Formula  Space group  Case  Theory  Result
triclinic Re₈Hg₃Se₁₆  P1̄, No. 2  -  r2SCAN+rVV10  shear modulus 24 GPa; Young's modulus 62 GPa
tetragonal TiBa₂RbO₄F  I4/mcm, No. 140  -  DFT-r2SCAN  density 5.02 g/cm³; energy above competing phases 12 meV/atom; cohesive energy 5.59 eV/atom
orthorhombic IrAuAg₂S₄  Pbam, No. 55  (100) facet  DFT-r2SCAN  ionization energy 5.37 eV
PtSiS  P213  (110) surface  r2SCAN+D4  surface energy 1.72 J/m2